Simulation summary

crystal, space group, method, "adsorption energy of N by a learned potential, which relaxed the structure [eV]", "adsorption energy of O by a learned potential, which relaxed the structure [eV]", "adsorption energy of N less that of O by a learned potential, which relaxed the structure [eV]"
Ru₄SiP(010) surface, No. 11, "learned potential, on a structure that it relaxed and DFT didn't", -0.40, 0.01, -0.42